Simulation summary

compound, system, method, remark, isotropic Si-29 hyperfine coupling of the atom with the most spin (charge state 0) [MHz]
Si dangling bond (backed by three Si) near the interface of SiO2 on Si(001) under 1.5% biaxial compression, 0.9 Å into the Si from interface 2, DFT-HSE06, one site in one model; this method missed its lab check, -305.5
H interstitial close to the Si(001)/Si₃N₄ interface, "1.6 Å into the Si from interface 2, bonded to 2 Si at charge +1, bonded to 1 Si at charge -1", DFT-HSE06, one site in one model; this method missed its lab check, -302.3